{"compound": "amorphous indium gallium oxide with an atomic In:Ga ratio of 1:2", "system": "O atom (bonded to 1 In and 2 Ga; 3.11 Å from the defect) at interstitial H (charge +1; as a hydroxyl; nearest metals Ga at 2.4 Å, Ga at 2.4 Å, Ga at 2.7 Å, Ga at 2.8 Å and Ga at 3.0 Å)", "method": "DFT (r2SCAN)", "remark": "not checked against measurements; a learned potential made the glass; includes a lasting rearrangement of the glass; without the cell's charged background, about 0.2 eV higher per unit of positive charge; with the core hole its sign may differ", "O 1s binding energy shift in the initial-state approximation, relative to the O mean in the pristine film [eV]": -0.06, "initial-state contribution to the O 1s binding energy shift, referenced to the same atom with no defect present [eV]": 0.15}
{"compound": "amorphous In-Ga-Zn-O (In:Ga:Zn = 2:3:1)", "system": "O atom (bonded to 1 In, 1 Ga and 1 Zn; 2.82 Å from the defect) at interstitial H (charge -1; as H on metal; nearest metals Ga at 1.6 Å, In at 2.2 Å, Ga at 3.0 Å, Zn at 3.0 Å and Ga at 3.3 Å)", "method": "DFT (r2SCAN)", "remark": "such values missed their lab check; a learned potential made the glass; usually not the lowest form at this charge; includes a lasting rearrangement of the glass", "C_Q (e²qQ/h) of ¹⁷O [MHz]": 5.21, "quadrupolar asymmetry": 0.43}